Computed values

When a C atom (in CH3; bonded to 3 H, and to Al of the surface) of the adsorbed product of the step GaMe3 → GaMe2* + Me* on bare Al(111) (coverage 0.91 per nm²) is calculated with PBEsol ΔSCF on r2SCAN+rVV10 geometries (remark: not checked against measurements; the product may have lower forms), the chemical shift ΔEb of the C 1s core level, vacuum-referenced by adding the adsorbate-free surface's work function, relative to C bound to 3 H and Ga in an isolated Ga(CH3)3 molecule is -2.37 eV. When an O atom (bonded to 2 Ga and 2 Zn at 1.92 to 2.07 Å) in amorphous Ga-Zn oxide (Ga:Zn = 1:2) (defect-free, quenched sample 7) is calculated with HSE06 on r2SCAN geometries (remark: such values missed their lab check; a learned potential made the glass), the C_Q(¹⁷O) is -2.77 MHz. When the scission by HF(aq) with H₃PO₄(aq) of the Si–N bond in the Si(NH₂)(OH)₂-N(SiH₃)₂ cluster model of SiN_x (3 more waters included explicitly, 1 mol dm⁻³ etchant with its components already associated, proceeds associatively) is calculated with ωB97M-V/C-PCM//B3LYP-D4 (remark: this method missed its lab check), the relative Gibbs energy of the pre-reactive complex (25 °C, separated reactants as zero) is -10.0 kJ mol⁻¹, the first transition-state free energy with respect to infinitely separated reactants (silicon–fluorine bond formation and hydrogen transfer, 25 °C) is 8.3 kJ mol⁻¹, the ΔG(INT1, adduct) at 25 °C relative to separated reactants is -23.6 kJ mol⁻¹, the Gibbs free energy of the second transition state (H transfer) relative to the separated reactants at 25 °C is -16.2 kJ mol⁻¹, the ΔG(IM2) relative to isolated reactants (adduct, T = 25 °C) is -13.4 kJ mol⁻¹ and the Gibbs energy ΔG of the Si–N bond-breaking transition state TS3 at 25 °C referenced to infinitely separated reactants is 5.2 kJ mol⁻¹. When the reaction 1/2 F2(g) → F(surface) on AlN(101̄0) surface carrying 6.5 adsorbed fluorine atoms per nm², with no adsorbates beforehand (0.93 nm^2 surface supercell) is calculated with r2SCAN+rVV10 (remark: not checked against measurements; a rebuilt layer, which a real surface needn't reach), the mean ΔE_rxn from 4.3 nm⁻² up to this coverage is -5.42 eV. When diffusion of interstitial Ga in B3 aluminum arsenide (path: the lowest for long-range travel, charge +1) is calculated with HSE06 (remark: not checked against measurements), the lowest principal component of the activation elastic dipole tensor, transition state minus the orientation average of the ground state (positive if the crystal expands) is -4.0 eV, the second-largest eigenvalue of the migration dipole tensor P_sad − ⟨Pgs⟩, ground state averaged over its orientations, positive sign for dilation is 0.0 eV and the max. principal value of the migration dipole tensor, transition state minus orientational average of the ground state (> 0 for expansion) is 14.6 eV. When migration of the P atom deeper into Pt at its (111) surface (2.1 × 10¹⁴ P atoms/cm², from the preferred adsorption site to the preferred site up to 2.15 Å below the surface) is calculated with RPBE on rescaled rev-vdW-DF2 geometries (remark: not checked against measurements; the highest saddle may be that of a move along the surface), the overall activation energy (no ZPE) is 1.29 eV. We ran LAK ΔSCF on r2SCAN geometries on a Ga atom (with a share of the trapped electrons; neighbours O at 1.86, 1.86 and 1.97 Å; nearest metal Ga at 2.57 Å; 1.44 Å from the defect) at an O vacancy (charge 0; the missing O was bonded to 2 Ga and 1 Zn; nearest metals Ga at 1.4 Å, Zn at 1.7 Å, Ga at 1.8 Å, Zn at 3.3 Å and Ga at 3.5 Å) in amorphous Ga-Zn-O with Ga:Zn = 2:1 (remark: not checked against measurements; a learned potential made the glass) and found that its Ga 2p binding energy relative to the average for gallium in the defect-free film is -0.32 eV. When an In atom (bonded to 5 O at 2.10 to 2.20 Å) in amorphous In-Ga-O with In:Ga = 1:5 (quenched sample no. 4, free of defects) is calculated with HSE06 on r2SCAN geometries (remark: such values missed their lab check, which had only other elements; a learned potential made the glass; the sign means little, as η is near 1), the C_Q (e²qQ/h) of ¹¹⁵In is 158 MHz. When C on the O site in α-alumina (charge state +4) is calculated with r2SCAN (remark: metastable, as the same atoms form a lower defect), the Bader charge of one O atom 1.7 Å from the defect center is -1.42 e, the Bader charge of one O atom 1.9 Å from the defect center is -1.42 e, the Bader charge of one Al atom 2.0 Å from the defect center is 2.48 e, the Bader charge of one Al atom 2.1 Å from the defect center is 2.49 e, the Bader charge of one Al atom 2.2 Å from the defect center is 2.49 e and the Bader charge of one O atom 2.3 Å from the defect center is -1.62 e. We ran PBEsol on a 6-atom Pt cluster on θ-TaN(0001), with a full layer of NH in the places of the next N (remark: an idealized termination; the same calculation in r2SCAN+rVV10 missed its lab check; reactions weren't searched for, so a lower one may exist) and found that its energy of the configuration with broken surface bonds relative to the lowest-energy intact one is -1.89 eV. When the elementary step Si₂Cl₆* → SiCl₂SiCl₃* + Cl* on the Si termination of TaSi₂(101̄2) at 15.7 nm⁻² F precoverage (cell cross-section 1.53 nm^2) is calculated with RPBE//rev-vdW-DF2 (remark: the surface itself rearranges; the layer rearranges into a lower form than its reference; the layer has a lower arrangement that the search missed; the barrier may be far too high, as the path may not begin at the reactant's lowest pose; counts from the reactant's rearranged layer; the top may be too high, as its layer is in a higher form than the reactant's; the search may have missed a lower arrangement of the layer; may include a further rebuilding of the surface; no saddle was found on the path; the reactant is unbound in this method, so this means little), the energy barrier of the proposed pathway from the adsorbed reactant is 2.69 eV. When a loss peak (mostly the O-H stretch of weakly hydrogen-bonded OH bonded to Si; the higher in wavenumber of 2 such) in the infrared difference spectrum (after less before, reacting groups only, field normal to the surface, 20 cm-1 line width) of the step O-H* + RuCp2 → O-Ru(C5H5)* + CpH on OH-terminated α-cristobalite SiO₂(101) with 4.9 single Si-OH groups per nm² (supercell cross-section 1.6 nm²) is calculated with r2SCAN+rVV10 (remark: such values missed their lab check in r2SCAN+rVV10; the product may have lower forms), the harm. freq. is 3771 cm^-1. We ran HSE06 on r2SCAN+rVV10 geometries on tetragonal (P42/nmc) Hf0.5Zr0.5O2 with Ga on 9.38% of the cation sites and V on 9.38% of the cation sites (stress-free, one quasi-random Hf13Zr13Ga3V3O64 cell) (remark: not checked against measurements; the tetragonal cell is distorted, and is tetragonal only on average) and found that its shift of the highest occupied level from its position in the polar Pca2_1 phase, using anion alignment is -0.05 eV and its conduction-band offset relative to the polar Pca21 phase (anion-aligned) is 0.40 eV. When HF₂⁻ attack on a Ti(OH)F₂-OTi(OH)₃ cluster representing TiO₂ with Ti–O bond rupture in aqueous medium (3 additional explicit waters, etchant concentration 1 mol/L, via initial coordination of the entering group to the metal) is calculated with LC-ωPBE-D3(BJ)/SMD//B3LYP-D4 (remark: this method missed its lab check; the change with temperature is unreliable; the metal has fewer neighbors than in many solids, so may react far more easily than its film; the metal may hold too few waters; ωB97M-V's barriers on metals are below measured ones; forms with a further bridge, which can be much lower, were left out), the log10 of the per-bond transition state theory rate in s⁻¹ at 80 °C in 1 M etchant is 3.8. We ran r2SCAN+rVV10 on an S atom (in Cl2S, which has no bond to the surface; bonded to 2 Cl) of reacted SOCl2 (split into Cl2S (with no bond to the surface) and O (on Si)) on Si(100)-(2×1) with every dimer capped by one OH and one H, the OH groups aligned on one side of the row (at a coverage of 0.85/nm²) (remark: the surface is metastable, as it has a lower form; other products may be lower) and found that its d_min(S–Cl) is 2.03 Å, its longest S–Cl bond length is 2.04 Å and its vertical position with respect to the top non-H surface atom prior to adsorption is 1.5 Å. When Gd on the Si site in 3C-silicon carbide (charge state -1) is calculated with PBEsol (partly with r2SCAN force constants) + T-matrix (remark: not checked against measurements; the defect's scattering is probably a little low; a charged defect's resonance can depend on the cell's size; from a small supercell, whose images affect the defect strongly), the first (lowest) phonon-scattering resonance frequency, from phase shifts, whether sharp or broad is 3.2 THz. We ran ωB97M-V//ωB97X-D3(BJ) on the gas-phase dissociative ionization e⁻ + Y(NMe2)2(OH) → Y(NMe2)2 + OH⁺ + 2 e⁻ (remark: not checked against measurements) and found that its 0 K thermochemical threshold energy is 18.42 eV. We ran optB88-vdW//rev-vdW-DF2 on the reaction NH2* → NH* + H* on Al/Ru-terminated RuAl(110) (remark: the same calculation in rev-vdW-DF2 missed its lab check) and found that its reaction barrier measured from the adsorbed reactant is 0.73 eV. When the band of the bend of OH bonded to two Hf (the 2nd highest in wavenumber of 4 such; one mode per cell) at the reacting site after the step O-H* + O-HfCl3* → (O)2HfCl2* + HCl (earlier: HfCl4 binds at O-H and loses Cl as HCl; one surface proton had also moved) on OH-terminated monoclinic HfO₂(001) (7.6 bridging OH nm⁻²) (supercell cross-section 1.1 nm²) is calculated with rev-vdW-DF2 (remark: not checked against measurements; the product may have lower forms), the IR intensity per cell with the field normal to the surface is 33 km/mol. We ran RPBE at r2SCAN's lattice on H at an interstitial site paired with C on the As site in cubic boron arsenide (C3v-symmetric defect, net charge 0) and found that its H–C bond length at the defect (64-site supercell, single k-point) is 1.239 Å. When an ordered monolayer of the carboxylic acid C5H10O2 (R-COOH → RCOO* + ½ H2, R = butyl) on bare WC(0001), ending in W (1-molecule cell, 4.55 molecules/nm²) is calculated with BEEF-vdW on rev-vdW-DF2 geometries (remark: not checked against measurements), the work function of the unfunctionalized surface is 5.09 eV. When an interstitial O₂ molecule in amorphous In-Ga-Zn oxide (In:Ga:Zn = 1:4:1) (EF = EC, O₂ gas reference) is calculated with r2SCAN (remark: a learned potential made the glass; not checked against measurements, and a related check on crystals missed; without dispersion), the std. dev. of E_form over sites bordering voids at charge 0 is 0.34 eV, the std. dev. of E_form over sites bordering voids at charge -1 is 0.31 eV and the std. dev. of E_form over sites bordering voids at charge -2 is 0.23 eV. We ran RPBE on rescaled r2SCAN geometries on a freestanding 1.9 nm thick membrane with (101̄0) surface orientation, made of Pt₂Al₃ [No. 164] (16 atomic layers, Al-terminated on both sides, T = 300 K, transport along [0001]) (remark: not checked against measurements) and found that its ballistic conductance per unit width is 6.22 G₀/nm, its ballistic conductance per unit area is 0.251 ×10¹⁵ S/m², its (G_bal/A)/(G_bal/A)_bulk is 0.777 and its conductivity normalised by its bulk value at the same constant τ is 0.644. We ran optB86b-vdW on r2SCAN geometries on Li on the Pt site in PtAl₂ (platinum dialuminide) [No. 225] (Δμi ≤ 0 and vacancy E_f ≥ 0 as the only bounds on the rich limits, no limits from other compounds) (remark: not checked against measurements) and found that its solution energy of Li under Pt-rich conditions, relative to bulk Li is 3.38 eV and its solution energy of Li under Al-rich conditions, relative to bulk Li is 0.73 eV. We ran rev-vdW-DF2 on SiCl₄/O-covered δ-Ni₂Si(100) (b < a < c, Ni-terminated, 7.6 O/nm²) (cell cross-section 1.05 nm^2) (remark: the surface itself rearranges; the layer rearranges into a lower form than its reference; may include a further rebuilding of the surface) and found that its q_Bader(ads) is 0.12 e, its work function change upon adsorption, ΔΦ is -0.96 eV and its highest harmonic vibrational frequency of the adsorbate is 615 cm^-1. We ran LC-ωPBE-D3(BJ)/SMD//B3LYP-D4 on the aqueous cleavage of the Ga-O bond of Ga(OH)2(H2O)-OZn(OH)(H2O)2 (a cluster model of an oxide of In, Ga, Zn or Sn, such as IGZO or ITO) by oxalic acid (3 additional explicit waters, etchant concentration 1 mol/L, via initial coordination of the entering group to the metal) (remark: this method missed its lab check; no saddle was found, so a constrained structure stands in for it; in ωB97M-V/SMD it lies below a neighboring minimum, so is no barrier from that side; includes the metal's uptake of water; the metal may hold too few waters; forms with a further bridge, which can be much lower, were left out) and found that its ΔG of TS2 vs. separated reactants (Ga–O formation, 25 °C) is -52.9 kJ mol⁻¹. When Sn on the Se site in Zn₄SeS₃ [No. 215] (ordered alloy) is calculated with HSE06 (remark: a further charge may be stable), the highest stable charge q is 4 e and the minimum stable charge state is -2 e. When the aqueous cleavage of the Ga-O bond of GaF2(H2O)-OGa(OH)2(H2O) (a cluster model of Ga2O3) by HF2⁻ (3 further explicit waters, etchant at 1 mol/L, a path on which the metal first binds the new group) is calculated with PBE0-D3(BJ)/SMD//B3LYP-D4 (remark: this method missed its lab check; includes the metal's uptake of water; the metal may hold too few waters; forms with a further bridge, which can be much lower, were left out), the relative free energy ΔG of IM1 at 25 °C (bond still intact, new ligand other than water at the metal centre, separated reactants taken as zero) is -27.4 kJ mol⁻¹. When P on the Mg site in rutile magnesium fluoride is calculated with DD-RSH-CAM (remark: a charge may not be stable; the host's gap may be too wide), the (4−/3−) CTL above the VBM is 13.01 eV and the (4−/3−) CTL below the CBM is 1.21 eV. We ran r2SCAN ΔSCF on HSE06 geometries on an O atom (bonded to 1 H at 0.98 Å and 2 Hf at 2.22 to 2.40 Å; bonded to the added H; 0.7 Å into the amorphous InGa3Zn2O8 from the interface) at interstitial H (charge +1; 0.9 Å into the amorphous InGa3Zn2O8 from the interface) in a stack of amorphous HfO2 on amorphous InGa3Zn2O8 (remark: atoms' shifts narrowly missed their lab check; one small model of the interface) and found that its EB(O 1s, with defect) − EB(O 1s, same atom without defect) is 1.68 eV. We ran r2SCAN with half a core hole on an O atom (neighbours Ga at 1.82 Å (which has 4 O), Ga at 1.94 Å (5 O), Zn at 2.26 Å (6 O)) in amorphous Ga-Zn-O with Ga:Zn = 5:1 (non-defective cell, melt-quench realization 5, spectrum broadened by 1 eV, photon energies calibrated using the experimental ZnO peak) (remark: such values missed their lab check; a learned potential made the glass) and found that its X-ray absorption onset E_onset at the O K edge (0.25 Mb criterion) is 531.65 eV, its intensity-weighted mean energy of the O K-edge absorption (528–548 eV) is 539.14 eV, its oxygen K-edge absorption peak energy (1st of 2 peaks) is 533.2 eV and its energy of the 2nd of 2 peaks in the O K-edge XANES is 541.2 eV. When nitrogen substituting for oxygen near the interface of amorphous Al₂O₃ on amorphous InGaZnO₄ (a-InGaZnO₄ side, 2.7 Å from interface 2, local coordination 1 Ga + 2 In + 1 Zn) is calculated with TASK (remark: one site in one model; includes a wider rearrangement of the stack; the same calculation in HSE06 missed its lab check), the defect effective U parameter centered on charge state +1 is -0.21 eV and the defect effective U parameter centered on charge state 0 is -0.52 eV.